BeZn$_2$Se$_2$Te (P3m1)
functional: HSE
theoretical smallest direct gap: 2.368 eV

Sn2TiS3Se3 (P3m1)
functional: B1WC
theoretical smallest direct gap: 1.138 eV

MgZn$_2$Se$_2$Te (P3m1)
functional: LC-ωPBE
theoretical smallest direct gap: 6.064 eV

AlB4N5 (I-4m2)
functional: GW (G₀W₀@r2SCAN)
theoretical smallest direct gap: 5.335 eV